Tm$_4$Ag$_7$In$_5$ (No. 215) by DFT (PBE) (remark: 4f moments left out) → total magnetic moment per atom 0.00 μ_B/atom
LiBaSeF (No. 129) by r2SCAN+rVV10 → total magnetic moment per atom 0.00 μ_B/atom
MgZrFe$_4$ (No. 216) by DFT (r2SCAN) → total magnetic moment per atom 1.33 μ_B/atom
zinc-blende SrO by DFT (PBE) → total magnetic moment per atom 0.00 μ_B/atom